Calculated properties

compound; space group; theory; remark; formation energy [eV per atom]; expt.
Sc2SiS; #166; DFT (r2SCAN); -; -1.43; -
Cd2SnPbAs4; I-42m; DFT (PBEsol); -; 0.00; -
BeCd2O3; #44; SCAN+rVV10; -; -1.70; -
ordered PdIn0.5Ga0.5; #123; hybrid DFT (HSE06); -; -0.73; -
AuSbSe2; #166; DFT (PBEsol); -; -0.01; -
Lu2YBiO6; #146; r²SCAN+rVV10; -; -3.23; -
SrGeF; #166; r²SCAN+rVV10; -; -2.41; -
kesterite Cu2CdGeS4; I-4; r²SCAN+rVV10; -; -0.56; -
SrMg2Y; #123; MACE-MPA-0 (machine-learned potential); -; -0.05; -
MgHf3ZrZn; #139; DFT (PBEsol); -; -0.06; -
IrRh7; #225; DFT (r2SCAN); -; -0.01; -
CdAt3; #5; PET-MAD-S 1.6 (machine-learned potential); -; -0.63; -
Sc2GeTe4; #166; rVV10; -; -0.25; -
NbMoN2; #58; RPA@r²SCAN; doubtful: it includes the strain energy of another functional's geometry; -0.75; -
ordered Ba0.5Sr0.5I2; #166; DFT (LDA); doubtful: it includes the strain energy of another functional's geometry; -2.07; -
Na2HgGeSe4; I-42m; AM05; -; -0.66; -
CrWPt8Pd2; #69; MACE-MPA-0 (machine-learned potential); -; -0.18; -
Hg4MgZnSeTe5; Cm; N12; doubtful: it includes the strain energy of another functional's geometry; -0.29; -
LaRhAl4Si2; #123; DFT (r2SCAN); -; -0.69; -
Si3As4; #227; hybrid DFT (HSE06); -; 0.15; -
BaRh2Ge2; I4/mmm; hybrid DFT (HSE06); doubtful: it includes the strain energy of another functional's geometry; -0.90; -
BaAl2S4; #97; DFT (PBEsol); -; -1.50; -
GaSe; C2/m; PET-OMat-S+D3(BJ) (machine-learned potential); -; -0.54; GaSe (phase not stated): formation enthalpy = -38.5 kcal/mol (298 K)
FrInSe2; #166; DFT (r2SCAN); -; -0.97; -